We ran B3LYP-D4/C-PCM on the transition state in the aqueous cleavage of the Si-O bond of Si(C(CH3)3)(CH3)2-OSiH3 (a cluster model of a silylated oxide or low-k film) by water (3 further explicit waters, in pure water, direct path with no adduct; at this point: Si-O forms, Si-O breaks and 4 H transfers) and found that its Si–O_LG distance (LG: leaving group) is 2.771 Å, its abs(ν$_{imag}$) is 99 1/cm, its bond-forming Si–O distance is 1.846 Å and its bond angle between the attacking and departing groups is 159 °.

When the fourth transition state in the aqueous cleavage of the Si-O bond of SiF3-OSiH3 (a cluster model of SiO2) by H2O2 (keeping its O-O bond) (3 further explicit waters, etchant at 1 mol/L, associative path; at this point: Si-O breaks) is calculated with B3LYP-D4/C-PCM, the Si–O_LG distance (LG: leaving group) is 2.709 Å and the abs(ν$_{imag}$) is 68 1/cm.

When the fourth transition state in the aqueous cleavage of the Si-O bond of Si(OSiH3)F2-OSiH3 (a cluster model of SiO2) by acid hydrolysis with H3O⁺ (1 further explicit water, etchant at 1 mol/L, associative path; at this point: Si-O breaks) is calculated with B3LYP-D4/C-PCM, the Si–O_LG distance (LG: leaving group) is 2.223 Å and the abs(ν$_{imag}$) is 143 1/cm.

We ran B3LYP-D4/C-PCM on the third intermediate in the aqueous cleavage of the Si-N bond of SiF3-NHSiH3 (a cluster model of silicon nitride) by HF2⁻ with NH4⁺ (3 further explicit waters, etchant at 1 mol/L, its parts already together, associative path; at this point: adduct) and found that its new-bond length d(Si–O) is 1.828 Å and its angle of the new bond relative to the bond to the leaving group is 87 °.

We ran B3LYP-D4/C-PCM on the first TS of acid hydrolysis of the Si–O bond of Si(OH)F$_{2}$–OSiH$_{3}$ (SiO$_{2}$ cluster model) with H$_{3}$O⁺ in aqueous solution (4 further explicit waters, etchant at 1 mol/L, associative path; at this point: Si-O forms) and found that its Si–O_LG distance (LG: leaving group) is 1.603 Å, its abs(ν$_{imag}$) is 162 1/cm, its bond-forming Si–O distance is 2.227 Å and its bond angle between the attacking and departing groups is 85 °.

When TS2 for H$_{2}$F$_{3}$⁻-mediated Si–O bond cleavage of Si(CH$_{3}$)$_{2}$(OH)–OSiH$_{3}$ in water, a cluster model of a low-k organosilicate (3 further explicit waters, etchant at 1 mol/L, associative path; at this point: Si-O breaks and H transfer) is calculated with B3LYP-D4/C-PCM, the Si–O_LG distance (LG: leaving group) is 1.932 Å and the abs(ν$_{imag}$) is 545 1/cm.

We ran B3LYP-D4/C-PCM on the second transition state in the aqueous cleavage of the Si-O bond of Si(OSiH3)(OH)F-OSiH3 (a cluster model of SiO2) by HF with HCl (3 further explicit waters, etchant at 1 mol/L, its parts already together, associative path; at this point: H transfer) and found that its Si–O_LG distance (LG: leaving group) is 1.812 Å and its abs(ν$_{imag}$) is 467 1/cm.

We ran ωB97X-D3(BJ) on an intermediate of the gas-phase reaction Hf(CH3O)3Cp + Si(OH)3(Si(OH)3) → Hf(Si(OH)3)(CH3O)2Cp + Si(OH)3(OCH3) (singlet, whose only reacting bonds are the old Hf-O and the new Si-O; second reactant: a molecular model of an oxygen vacancy, which is an Si-Si bond; surface modeled: silica) and found that its r_Si–O (bond formed during the reaction) is 1.66 Å and its Mayer bond order of the new Si–O bond made by the reaction is 0.98.

We ran B3LYP-D4/C-PCM on the first intermediate in the aqueous cleavage of the Si-O bond of Si(OH)3-OSi(CH3)3 (a cluster model of a silylated oxide or low-k film) by HF with H3O⁺ (3 further explicit waters, etchant at 1 mol/L, its parts already together, associative path; at this point: adduct) and found that its Si–O_LG distance (LG: leaving group) is 1.661 Å, its new-bond length d(Si–F) is 1.690 Å and its angle of the new bond relative to the bond to the leaving group is 95 °.

When the second transition state in the aqueous cleavage of the Si-O bond of Si(OH)3-OH by water (no further explicit waters, etchant at 1 mol/L, associative path; at this point: Si-O breaks and H transfer) is calculated with B3LYP-D4/C-PCM, the Si–O_LG distance (LG: leaving group) is 1.905 Å and the abs(ν$_{imag}$) is 1253 1/cm.

When the reactant complex of the gas-phase ligand exchange Cu(P(CH3)3)(acac) + SiH3N(CH3)2 → Cu(N(CH3)2)(P(CH3)3) + SiH3OC(CH3)(CHC(CH3)(O)) (singlet; acac: acetylacetonate) is calculated with ωB97X-D3(BJ), the r_Si–O (bond formed during the reaction) is 3.77 Å and the Mayer bond order of the new Si–O bond made by the reaction is 0.00.

When the fifth transition state in the aqueous cleavage of the Si-O bond of SiF3-OAl(OH)3⁻ (a cluster model of a silicate of Al) by HF with H3O⁺ (3 further explicit waters, etchant at 1 mol/L, its parts already together, associative path; at this point: Si-O breaks) is calculated with B3LYP-D4/C-PCM, the Si–O_LG distance (LG: leaving group) is 2.934 Å and the abs(ν$_{imag}$) is 71 1/cm.